We ran rVV10 on trigonal HfSnPtS₆ [P3m1, #156] and found that its ΔHf is -0.88 eV/atom.

We ran mBEEF on Zr2Si2TeSe [P4mm] (+2% biaxial strain in the (110) plane, other dimensions held) (remark: doubtful: it relaxed to a cell whose proportions differ from the given one's by over 8%) and found that its N(E) within ~0.2 eV of EF is 0.233 states/eV per atom, its energy relative to the unstrained structure is 4.642 meV/atom and its mean in-plane stress σ∥ (positive = tensile) is 1.749 GPa.

When hexagonal La₂Pd₂GeAs [P-6m2, #187] is calculated with rev-vdW-DF2, the N(E) within ~0.2 eV of EF is 0.587 states/eV per atom.

We ran LDA on cubic Rb₂PdCuF₆ [Fm-3m, #225] (keeping the Rb₂PdAgF₆ lattice) and found that its N(E) within ~0.2 eV of EF is 0.401 states/eV per atom and its highest spin moment of any atom is 0.000 μ_B.

When tetragonal Sc₃S₄ [I4/mmm, #139] is calculated with HSE06 (remark: without LO-TO splitting), the highest optical phonon frequency at Γ is 327 cm-1.

We ran r2SCAN on Sc3GaAlN5 [I4mm] and found that its lowest ω_opt(Γ) (< 0 if imaginary) is 57.45 cm-1.

We ran r2SCAN on Ti2MoAlN2 [Imm2] (at 4 GPa) and found that its lowest ω_opt(Γ) (< 0 if imaginary) is 142.2 cm-1.

We ran PBEsol on rhombohedral Sr₂Zn₃Ge [R-3m, #166] and found that its N(E) within ~0.2 eV of EF is 0.524 states/eV per atom, its ħω_p (directional average) is 5.317 eV, its ωp (basal plane) is 4.718 eV, its free-carrier plasma energy in the c direction is 6.347 eV, its direction-averaged ρλ is 12.08 10⁻¹⁶ Ω m² and its basal-plane ρλ is 14.07 10⁻¹⁶ Ω m².

We ran HSE06 on monoclinic Pb₂BiNbO₆ [C2/m, #12] and found that its ΔHf is -1.62 eV/atom.

We ran r2SCAN on triclinic AuInTe₂ [P1, #1] (ε_biax = +1.6% in the (001) plane) and found that its lowest ω_opt(Γ) (< 0 if imaginary) is 21.17 cm-1.

We ran SCAN+rVV10 on trigonal CaWF₆ [P312, #149] and found that its average volume per atom is 14.6 Å^3/atom.

When rhombohedral InAlN₂ [R-3m, #166] (under 5 GPa) is calculated with r2SCAN, the cell parameter a is 3.054 Å, the lattice parameter c is 15.18 Å, the calculated density is 6.899 g/cc, the mean nearest-neighbour (NN) spacing is 2.125 Å, the shortest N nearest-neighbour distance is 2.076 Å and the largest N–ligand distance in the first coordination shell is 2.274 Å.